ordered In₀.₂₅Ga₀.₂₅Al₀.₅Sb in I4̄2m, No. 121 by PET-OMat-S (machine-learned potential) -> enthalpy of formation -0.13 eV/atom
orthorhombic RuB₂, boron-site phosphorus, substitution level 1/16 by r²SCAN (remark: doubtful: it includes the strain energy of another functional's geometry) -> substitution energy E_sub 1.50 eV
Sn2GePb in P3m1, (11-20) surface, 9.0 Å film by DFT-LDA (remark: doubtful) -> vacuum work function 4.10 eV
Sr₂TiSnO₆ in P4/mbm, No. 127, (100) surface, slab thickness = 8.5 Å by optB88-vdW -> CBM depth below vacuum 3.91 eV